HISS+SOC predicts that LiAg₃I₄ (I-42m) ((001) biaxial strain, ε = +3%) has a calculated smallest valence-to-conduction band gap at the same k-point of 3.153 eV.

r2SCAN predicts that Ta₂Co (I4/mcm) (remark: without LO-TO splitting) has a highest optical phonon frequency at Γ of 328 cm⁻¹.

PBEsol predicts that SrNiF₆ (R-3m) ((11-20) biaxial strain, ε = -1.5%) has an εs of 11.5.

MACE-MPA-0+D3(BJ) (machine-learned potential) predicts that In₃Ga₅Se₅S₃ (P3m1) ((0001) biaxial strain, ε = +1.5%) has a total energy per atom referenced to zero strain of 3.662 meV atom⁻¹ and an avg. in-plane stress (+ = tension) of 1.508 GPa.

LDA gives ZrSn₂S₄Se₂ (Cm) (remark: doubtful: it includes the strain energy of another functional's geometry) a formation energy per atom of -0.77 eV per atom.

r2SCAN gives Sr₂PdPtGe₆ (Amm2) (remark: without LO-TO splitting) a highest optical phonon frequency at Γ of 235 cm⁻¹.

r2SCAN predicts that Mg₄CuGa (I422) has a length of lattice vector a of 6.616 angstrom, a length of lattice vector c of 5.174 angstrom, a density ρ of 3.381 g/cc and an average nearest-neighbor distance of 2.725 angstrom.

r2SCAN gives Pb3CdSnS5 (R3m) (-0.5% uniaxial strain along [0001]) a wavenumber of the lowest-lying optical phonon at the Brillouin zone centre (negative if imaginary) of 25.52 cm⁻¹.